Calculated properties

MoAsI [P-6m2], at 1.5 GPa; rev-vdW-DF2; cell parameter a 3.383 Å; lattice parameter c 12.79 Å; calculated density 7.798 g/cm³; mean distance to the closest neighbouring atom 2.674 Å; average As-site bond length (3 nearest neighbors) 2.555 Å